According to harmonic transition-state theory on RPBE//rev-vdW-DF2, the Langmuir–Hinshelwood step BH3* + F* → BH2* + HF* on the (110) surface of Mo precovered with 10.7 F per nm² (slab cell with a surface area of 1.12 nm²) (remark: the layer rearranges into a higher form than its reference, and a lower one may exist; the layer has a lower arrangement that the search missed) has a log10 of the forward reaction rate per site in s⁻¹ at unit coverages and 200 °C of -5.7, a log10 of the forward reaction rate per site in s⁻¹ at unit coverages and 300 °C of -2.3 and a log10 of the forward reaction rate per site in s⁻¹ at unit coverages and 400 °C of 0.0.
At the harmonic transition-state theory on rev-vdW-DF2 level, the reaction Ru(C6H6)(chd)* + O* → Ru(cyclo[CH2CHCHCHCHCH])(C6H6)* + OH* on Ru(10-15) (chd: 1,3-cyclohexadiene) (remark: this method missed its lab check on barriers) shows a log10 of the forward reaction rate per site in s⁻¹ at unit coverages and 200 °C of -7.8, a log10 of the forward reaction rate per site in s⁻¹ at unit coverages and 300 °C of -4.2, a log10 of the forward reaction rate per site in s⁻¹ at unit coverages and 400 °C of -1.6 and a log10 of the backward rate constant in site⁻¹ s⁻¹ at 300 °C and unit coverages of -18.6.
According to harmonic transition-state theory on r2SCAN+rVV10//rev-vdW-DF2, *AlHCl2 → *AlCl2 + *H over W(110) (remark: the same calculation in rev-vdW-DF2 missed its lab check on barriers) has a log10 k_f(200 °C) in s⁻¹ of 11.7, a log10 k_f(300 °C) in s⁻¹ of 11.9, a log10 k_f(400 °C) in s⁻¹ of 12.1 and a log10 γ at 300 °C, γ = reaction probability per gas-surface collision of 0.0.
According to harmonic transition-state theory on r2SCAN+rVV10//rev-vdW-DF2, SiI2OC(CH3)(CHC(CH3)(O))* → acac* + SiI2* on the Si-terminated (011) surface of MnP-type RhSi (b < a < c) (acac: acetylacetonate) (remark: the same calculation in rev-vdW-DF2 missed its lab check on barriers) has a log10 k_f(200 °C) in s⁻¹ of -2.1, a log10 k_f(300 °C) in s⁻¹ of 0.8, a log10 k_f(400 °C) in s⁻¹ of 2.8 and a log10 of the backward rate constant in site⁻¹ s⁻¹ at 300 °C and unit coverages of 5.3.
At the harmonic transition-state theory on rev-vdW-DF2 level, the elementary step cyclo[C(CH2)CHCHCHCH]* + O* -> cyclo[C(CH)CHCHCHCH]* + OH* on the Rh(211) surface (remark: this method missed its lab check on barriers) shows a log10 of the forward reaction rate per site in s⁻¹ at unit coverages and 200 °C of 1.3, a log10 of the forward reaction rate per site in s⁻¹ at unit coverages and 300 °C of 3.3, a log10 of the forward reaction rate per site in s⁻¹ at unit coverages and 400 °C of 4.8 and a log10 of the backward rate constant in site⁻¹ s⁻¹ at 300 °C and unit coverages of 4.7.
According to harmonic transition-state theory on rev-vdW-DF2, the reaction COOH* → COH* + O* on Cu(111) (remark: this method missed its lab check on barriers; probably too high; only an estimate, as no saddle converged) has a log10 k_f(200 °C) in s⁻¹ of -7.3, a log10 k_f(300 °C) in s⁻¹ of -3.6, a log10 k_f(400 °C) in s⁻¹ of -0.9 and a log10 of the backward rate constant in site⁻¹ s⁻¹ at 300 °C and unit coverages of 8.4.
At the harmonic transition-state theory on rev-vdW-DF2 level, the elementary step CH3CCCCH3* → CH3CC* + CH3C* on NiAl(110) with mixed Al/Ni termination (remark: this method missed its lab check on barriers) shows a log10 k_f(200 °C) in s⁻¹ of -0.2, a log10 k_f(300 °C) in s⁻¹ of 2.2, a log10 k_f(400 °C) in s⁻¹ of 3.9 and a log10 of the backward rate constant in site⁻¹ s⁻¹ at 300 °C and unit coverages of 3.7.
At the harmonic transition-state theory on RPBE//rev-vdW-DF2 level, dissociation of adsorbed SiHCl into SiH* and Cl* on Si-terminated TaSi2(10-12) shows a log10 k_f(200 °C) in s⁻¹ of 5.0, a log10 k_f(300 °C) in s⁻¹ of 6.4, a log10 k_f(400 °C) in s⁻¹ of 7.4 and a log10 of the backward rate constant in site⁻¹ s⁻¹ at 300 °C and unit coverages of 4.3.
At the harmonic transition-state theory on rev-vdW-DF2 level, AlFI2(a) → AlI2(a) + F(a) on CoAl(110)-Al/Co (remark: this method missed its lab check on barriers; an adsorbate has partly split; the barrier may be too low, as DFT didn't follow the whole path) shows a log10 k_f(200 °C) in s⁻¹ of -5.9, a log10 k_f(300 °C) in s⁻¹ of -2.5 and a log10 k_f(400 °C) in s⁻¹ of -0.2.
According to harmonic transition-state theory on r2SCAN+rVV10//rev-vdW-DF2, CH3C(CH3)NCCHN(a) → CH3C(CH2)NCCHN(a) + H(a) on CoSi(100)-Co/Si (remark: the same calculation in rev-vdW-DF2 missed its lab check on barriers; the slab's lower magnetic state isn't used) has a log10 k_f(200 °C) in s⁻¹ of 7.3, a log10 k_f(300 °C) in s⁻¹ of 8.3, a log10 k_f(400 °C) in s⁻¹ of 8.9 and a log10 of the backward rate constant in site⁻¹ s⁻¹ at 300 °C and unit coverages of 9.0.
At the harmonic transition-state theory on RPBE//rev-vdW-DF2 level, the elementary step cyclo[C(C)CHCHCHCH]* + O* -> cyclo[C(C)CCHCHCH]* + OH* on the Ir(111) surface shows a log10 of the forward reaction rate per site in s⁻¹ at unit coverages and 200 °C of 1.0, a log10 of the forward reaction rate per site in s⁻¹ at unit coverages and 300 °C of 3.3, a log10 of the forward reaction rate per site in s⁻¹ at unit coverages and 400 °C of 4.9 and a log10 of the backward rate constant in site⁻¹ s⁻¹ at 300 °C and unit coverages of 5.5.
At the harmonic transition-state theory on optB88-vdW//rev-vdW-DF2 level, the reaction C6H6* → cyclo[CCHCHCHCHCH]* + H* on Si-terminated tetragonal WSi2(112) (remark: the same calculation in rev-vdW-DF2 missed its lab check on barriers) shows a log10 k_f(200 °C) in s⁻¹ of 1.2, a log10 k_f(300 °C) in s⁻¹ of 3.6, a log10 k_f(400 °C) in s⁻¹ of 5.2, a log10 of the backward rate constant in site⁻¹ s⁻¹ at 300 °C and unit coverages of -1.8 and a log10 γ at 300 °C, γ = reaction probability per gas-surface collision of -5.3.
At the harmonic transition-state theory on RPBE//rev-vdW-DF2 level, the reaction Ti(HN(CH3)2)(N(CH3)2)(NH)* → Ti(N(CH3)2)(NH)* + HN(CH3)2* on N/Ti-terminated TiN(100) shows a log10 k_f(200 °C) in s⁻¹ of 4.6, a log10 k_f(300 °C) in s⁻¹ of 5.9, a log10 k_f(400 °C) in s⁻¹ of 6.8 and a log10 of the backward rate constant in site⁻¹ s⁻¹ at 300 °C and unit coverages of 7.9.
At the harmonic transition-state theory on optB88-vdW//rev-vdW-DF2 level, the reaction Ir(cyclo[CCHCHCHCH])(C2H4)2* → Ir(C2H4)2* + cyclo[CCHCHCHCH]* on Al/Ir-terminated IrAl(110) (remark: the same calculation in rev-vdW-DF2 missed its lab check on barriers) shows a log10 k_f(200 °C) in s⁻¹ of 7.3, a log10 k_f(300 °C) in s⁻¹ of 8.5, a log10 k_f(400 °C) in s⁻¹ of 9.3 and a log10 of the backward rate constant in site⁻¹ s⁻¹ at 300 °C and unit coverages of 9.0.
At the harmonic transition-state theory on optB88-vdW//rev-vdW-DF2 level, SiF3(ads) → SiF2(ads) + F(ads) on C54-TiSi2(131) (Si/Ti termination, a < b < c) (remark: the same calculation in rev-vdW-DF2 missed its lab check on barriers) shows a log10 k_f(200 °C) in s⁻¹ of 11.6, a log10 k_f(300 °C) in s⁻¹ of 11.8, a log10 k_f(400 °C) in s⁻¹ of 12.0 and a log10 of the backward rate constant in site⁻¹ s⁻¹ at 300 °C and unit coverages of 6.9.
According to harmonic transition-state theory on rev-vdW-DF2, the fragmentation of surface-bound Al(N(CH3)2)3Cl into Al(N(CH3)2)2Cl and N(CH3)2 adsorbates on the aluminum-terminated (110) face of Al3Ti (remark: this method missed its lab check on barriers) has a log10 k_f(200 °C) in s⁻¹ of 8.8, a log10 k_f(300 °C) in s⁻¹ of 9.6, a log10 k_f(400 °C) in s⁻¹ of 10.1 and a log10 of the backward rate constant in site⁻¹ s⁻¹ at 300 °C and unit coverages of 0.7.
According to harmonic transition-state theory on RPBE//rev-vdW-DF2, the reaction MoN* → Mo* + N* on Mo/N-terminated β-Mo2N(001) (remark: the saddle has no imaginary mode on a rigid slab; the barrier may be too low, as DFT didn't follow the whole path) has a log10 k_f(200 °C) in s⁻¹ of 0.5, a log10 k_f(300 °C) in s⁻¹ of 2.6, a log10 k_f(400 °C) in s⁻¹ of 4.1 and a log10 of the backward rate constant in site⁻¹ s⁻¹ at 300 °C and unit coverages of 4.8.
According to harmonic transition-state theory on RPBE//rev-vdW-DF2, the reaction NH3* → NH2* + H* on Si-terminated ZrSi2(021) (axes c < a < b) has a log10 k_f(200 °C) in s⁻¹ of 3.6, a log10 k_f(300 °C) in s⁻¹ of 5.2, a log10 k_f(400 °C) in s⁻¹ of 6.3, a log10 of the backward rate constant in site⁻¹ s⁻¹ at 300 °C and unit coverages of -3.4 and a log10 γ at 300 °C, γ = reaction probability per gas-surface collision of -7.0.
According to harmonic transition-state theory on optB88-vdW//rev-vdW-DF2, Ni(CH2CHCH2)2* → Ni(CH2CHCH2)* + CH2CHCH2* on Si-terminated NiSi2(111) (remark: the same calculation in rev-vdW-DF2 missed its lab check on barriers) has a log10 k_f(200 °C) in s⁻¹ of 11.5, a log10 k_f(300 °C) in s⁻¹ of 11.8, a log10 k_f(400 °C) in s⁻¹ of 12.0, a log10 of the backward rate constant in site⁻¹ s⁻¹ at 300 °C and unit coverages of 8.6 and a log10 γ at 300 °C, γ = reaction probability per gas-surface collision of 0.0.
At the harmonic transition-state theory on r2SCAN+rVV10//rev-vdW-DF2 level, the decomposition CH3C(CH2)NC(CH3)NC(CH3)CH3* → CH3C(CH2)NC(CH3)NC(CH2)CH3* + H* over Ni-terminated δ-Ni2Si(100), indexed with b < a < c (remark: the same calculation in rev-vdW-DF2 missed its lab check on barriers) shows a log10 k_f(200 °C) in s⁻¹ of 10.4, a log10 k_f(300 °C) in s⁻¹ of 10.9, a log10 k_f(400 °C) in s⁻¹ of 11.2, a log10 of the backward rate constant in site⁻¹ s⁻¹ at 300 °C and unit coverages of 7.3 and a log10 γ at 300 °C, γ = reaction probability per gas-surface collision of 0.0.
According to harmonic transition-state theory on RPBE//rev-vdW-DF2, breakdown of CH3NCH already adsorbed on cobalt (0001) into CH3N* and CH* (remark: the barrier may be too low, as DFT didn't follow the whole path) has a log10 k_f(200 °C) in s⁻¹ of 2.6, a log10 k_f(300 °C) in s⁻¹ of 4.5, a log10 k_f(400 °C) in s⁻¹ of 5.8 and a log10 of the backward rate constant in site⁻¹ s⁻¹ at 300 °C and unit coverages of 1.6.
At the harmonic transition-state theory on rev-vdW-DF2 level, the reaction C2H2* → 2 CH* on Si-terminated TiSi(210) (axes b < c < a) (remark: this method missed its lab check on barriers) shows a log10 k_f(200 °C) in s⁻¹ of -0.1, a log10 k_f(300 °C) in s⁻¹ of 2.3, a log10 k_f(400 °C) in s⁻¹ of 4.0, a log10 of the backward rate constant in site⁻¹ s⁻¹ at 300 °C and unit coverages of 4.8 and a log10 γ at 300 °C, γ = reaction probability per gas-surface collision of 0.0.
According to harmonic transition-state theory on r2SCAN+rVV10//rev-vdW-DF2, the reaction Mo((CH3)3CN)2(CH3NCH2)(N(CH3)2)* → Mo((CH3)3CN)2(N(CH3)2)* + CH3NCH2* on Si-terminated hexagonal MoSi2(10-11) (remark: the same calculation in rev-vdW-DF2 missed its lab check on barriers; only an estimate, as no saddle converged) has a log10 k_f(200 °C) in s⁻¹ of 4.5, a log10 k_f(300 °C) in s⁻¹ of 6.0, a log10 k_f(400 °C) in s⁻¹ of 7.1 and a log10 of the backward rate constant in site⁻¹ s⁻¹ at 300 °C and unit coverages of -6.8.
At the harmonic transition-state theory on optB88-vdW//rev-vdW-DF2 level, the reaction Al(CH3CH(CH2)CH3)(Cp)* → Al(Cp)* + CH3CH(CH2)CH3* on Al-terminated Al3Ta(110) (remark: the same calculation in rev-vdW-DF2 missed its lab check on barriers; an earlier saddle may be higher) shows a log10 k_f(200 °C) in s⁻¹ of 8.3, a log10 k_f(300 °C) in s⁻¹ of 9.1, a log10 k_f(400 °C) in s⁻¹ of 9.7 and a log10 of the backward rate constant in site⁻¹ s⁻¹ at 300 °C and unit coverages of 9.9.